DFT results

formula  space group  case  functional  remark  result  observed
monoclinic Sb2SSe2  C2/m, #12  -  r2SCAN+D3(BJ)  -  lattice constant a 6.888 Å; lattice constant b 3.977 Å; lattice constant c 9.777 Å; density 5.529 g/cm³; mean distance to the nearest neighbour 2.800 Å; mean distance from Sb to its 6 nearest neighbours 2.834 Å  -
orthorhombic Si4C3Ge  Pmn21, #31  -  r²SCAN  -  lattice constant a 3.202 Å; lattice constant b 5.782 Å; lattice constant c 10.81 Å  -
tetragonal Ni2CoSb  P4/mmm, #123  Sn dopant on a Sb site, 12.5% Sn  r²SCAN  -  lattice constant a 3.650 Å; lattice constant c 3.726 Å; mean distance from the doped site to its 12 nearest neighbours 2.607 Å; change in volume per atom 0.022 %  -
orthorhombic TaMo2VS8  Pmm2, #25  Bi dopant on a Mo site (site 2 of 2), 1 in 4  r2SCAN+D3(BJ)  -  lattice constant a 3.312 Å; lattice constant b 12.11 Å; lattice constant c 5.717 Å; mean distance from the doped site to its 6 nearest neighbours 2.648 Å; change in volume per atom 5.732 %  -
triclinic Pt2SnTiSe8  P-1, #2  Sb dopant on a Se site (site 4 of 4), 1 in 16  r2SCAN+rVV10  -  lattice constant a 3.702 Å; lattice constant b 6.599 Å; lattice constant c 11.77 Å; mean distance from the doped site to its 3 nearest neighbours 2.920 Å; change in volume per atom 0.512 %  -
tetragonal RhIrFeV  I-4m2, #119  Ni dopant on a Fe site, 1 in 8  PBEsol  doubtful  lattice constant a 3.787 Å; lattice constant c 7.155 Å; mean distance from the doped site to its 12 nearest neighbours 2.630 Å; change in volume per atom -0.267 %  -
MgCN2  R-3m  Ca substituting for Mg, 1 in 16  r²SCAN  -  lattice constant a 3.290 Å; lattice constant c 14.16 Å; mean distance from the doped site to its 6 nearest neighbours 2.382 Å; change in volume per atom 1.873 %  -
tetragonal GaIn4P4As  I-4m2, #119  -  r²SCAN  -  lattice constant a 4.134 Å; lattice constant c 29.38 Å  -
hexagonal AlAuNb  P-6m2, #187  Zn dopant on an Al site, 1 in 12  r²SCAN  -  lattice constant a 4.383 Å; lattice constant c 3.035 Å; mean distance from the doped site to its 3 nearest neighbours 2.540 Å; change in volume per atom -0.175 %  -
6R-tantalum disulfide  -  -  r2SCAN+rVV10  -  lattice constant a 3.344 Å; lattice constant c 35.99 Å  a = 3.34 Å (6R)
orthorhombic Au13Pd3  Amm2, #38  -  r²SCAN  -  lattice constant a 8.299 Å; lattice constant b 7.874 Å; lattice constant c 8.325 Å  -
cubic Hg3MgS4  P-43m, #215  -  HSE06  -  lattice constant a 5.861 Å; density 6.221 g/cm³; mean distance to the nearest neighbour 2.500 Å; mean distance from Mg to its 4 nearest neighbours 2.462 Å  -
tetragonal AgLi2AsS4  I-42m, #121  -  PBEsol  -  lattice constant a 5.549 Å; density 3.322 g/cm³; mean distance to the nearest neighbour 2.282 Å; mean distance from S to its 4 nearest neighbours 2.369 Å  -
tetragonal Co2SrGeP  I4mm, #107  -  r²SCAN  -  lattice constant a 3.773 Å; lattice constant c 12.03 Å; density 5.993 g/cm³; mean distance to the nearest neighbour 2.404 Å; shortest distance between two atoms 2.172 Å  -
Heusler HfCo2Sn  Fm-3m  -  PBEsol  -  lattice constant a 6.172 Å  a = 6.227 Å (Heusler)
rhombohedral Ti7C2N5  R-3m, #166  O dopant on a N site (site 2 of 3), 6.67% O  r²SCAN  -  lattice constant a 3.016 Å; lattice constant c 51.71 Å; mean distance from the doped site to its 6 nearest neighbours 2.235 Å; change in volume per atom 0.368 %  -
trigonal TiAl (titanium aluminide)  P3m1, #156  -  r²SCAN  -  lattice constant a 2.915 Å; lattice constant c 22.57 Å  -
Pd6AuZn  P4/mmm  -  r²SCAN  -  lattice constant a 3.955 Å; lattice constant c 7.704 Å  -
monoclinic TiAl4O8  C2/m, #12  Zn dopant on an Al site (4-fold site), 1 in 12  r²SCAN  -  lattice constant a 11.80 Å; lattice constant b 2.943 Å; lattice constant c 9.295 Å; mean distance from the doped site to its 4 nearest neighbours 1.911 Å; change in volume per atom 1.312 %  -
tetragonal Pt9RuMg2  P4/mmm, #123  -  r²SCAN  -  lattice constant a 3.909 Å; lattice constant c 11.82 Å  -
tetragonal In4NAs3  P-4m2, #115  -  r²SCAN  -  lattice constant a 4.136 Å; lattice constant c 11.53 Å  -
trigonal Co7Rh4Ru3  P3m1, #156  -  r²SCAN  -  lattice constant a 2.630 Å; lattice constant c 28.95 Å  -
tetragonal Ag3PdSr2Sb4  P-4m2, #115  Ni dopant on an Ag site (5-fold site), 16.7% Ni  r²SCAN  -  lattice constant a 4.722 Å; lattice constant c 11.11 Å; mean distance from the doped site to its 5 nearest neighbours 2.540 Å; change in volume per atom -2.945 %  -
L12 GaFe3  Pm-3m, #221  Zn dopant on a Ga site, 1 in 8  r²SCAN  -  lattice constant a 3.641 Å; mean distance from the doped site to its 12 nearest neighbours 2.570 Å; change in volume per atom 0.033 %  -
scheelite-type strontium molybdate  I41/a, #88  Hf dopant on a Sr site, 1 in 4  r²SCAN  -  lattice constant a 5.250 Å; lattice constant c 11.45 Å; mean distance from the doped site to its 8 nearest neighbours 2.228 Å; change in volume per atom -10.36 %  -
AlIn2N2P  Imm2  -  r²SCAN  -  lattice constant a 3.642 Å; lattice constant b 10.51 Å; lattice constant c 5.215 Å; density 5.249 g/cm³; mean distance to the nearest neighbour 2.060 Å; mean distance from P to its 4 nearest neighbours 2.425 Å  -
orthorhombic BeGePAs  I212121, #24  C dopant on a P site, 1 in 16  r²SCAN  -  lattice constant a 5.248 Å; lattice constant b 5.276 Å; lattice constant c 10.57 Å; mean distance from the doped site to its 4 nearest neighbours 1.913 Å; change in volume per atom -1.631 %  -
hexagonal SnInCu6  P-6m2, #187  Zn dopant on a Cu site (site 2 of 2), 1 in 18  r²SCAN  -  lattice constant a 5.479 Å; lattice constant c 4.289 Å; mean distance from the doped site to its 12 nearest neighbours 2.720 Å; change in volume per atom 1.028 %  -
tetragonal ZrHfCN  P4mm, #99  Sn dopant on a Zr site (next to 2 C and 4 N), 1 in 12  r²SCAN  -  lattice constant a 3.270 Å; lattice constant c 13.84 Å; mean distance from the doped site to its 6 nearest neighbours 2.297 Å; change in volume per atom 0.210 %  -
tetragonal Ge5Si7  P-4m2, #115  Sn dopant on a Si site (site 1 of 4), 1 in 28  r²SCAN  -  lattice constant a 3.929 Å; lattice constant c 16.62 Å; mean distance from the doped site to its 4 nearest neighbours 2.565 Å; change in volume per atom 1.244 %  -
monoclinic InSc2YN  P2/m, #10  W dopant on a Sc site, 1 in 12  r²SCAN  -  lattice constant a 4.505 Å; lattice constant b 4.427 Å; lattice constant c 4.765 Å; mean distance from the doped site to its 2 nearest neighbours 2.233 Å; change in volume per atom -1.334 %  -
rhombohedral PbZnF6  R-3, #148  Au dopant on a Zn site, 1 in 4  r²SCAN  -  lattice constant a 5.190 Å; lattice constant c 14.66 Å; mean distance from the doped site to its 6 nearest neighbours 2.204 Å; change in volume per atom 3.088 %  -